Simulation summary

| crystal | symmetry | case | method | remark | spring constant for stretching between yttrium and each of the 3 closest germanium atoms adjacent to it or to its initial position [eV/Å²] | longitudinal spring constant between yttrium and its 4th nearest germanium atom among the neighbors of its relaxed and initial positions [eV/Å²] |
|---|---|---|---|---|---|---|
| diamond-cubic Ge | Fd-3m | yttrium at a substitutional site (Y_Ge), net charge -1, off-centre Y in the optimised geometry | HSE06 | from a small supercell, whose images affect the defect strongly; rough, as an atom is too loosely held to be harmonic | 5.3 | 4.1 |